Calculated properties

O vacancy near the amorphous SiO₂/β-Ga₂O₃(010) interface, 2-coordinated site (all Si) in amorphous SiO₂, 1.5 Å away from interface 1 by HSE06 (remark: one site in one model; a metastable level; includes a wider rearrangement of the stack; this method missed its lab check) -> transition level above valence band of amorphous SiO2 (+1/0) 1.43 eV, transition level below conduction band of amorphous SiO2 (+1/0) 6.04 eV
interstitial O near the interface of SiO2 on the polar faces of 4H-SiC, 0.4 Å into the amorphous SiO2 from interface 2, the C face, (000-1), of 4H-SiC against SiO2, bonded to 1 C + 1 Si at charge +1, bonded to 3 Si at charge -2 by HSE06 (remark: one site in one model; one charge is only metastable; this method missed its lab check) -> transition level above valence band of amorphous SiO2 (0/-1) 6.08 eV, transition level below conduction band of amorphous SiO2 (0/-1) 1.39 eV, transition level above valence band of 4H-SiC (0/-2) 3.24 eV, transition level below conduction band of 4H-SiC (0/-2) -0.11 eV, transition level above valence band of amorphous SiO2 (0/-2) 5.57 eV, transition level below conduction band of amorphous SiO2 (0/-2) 1.90 eV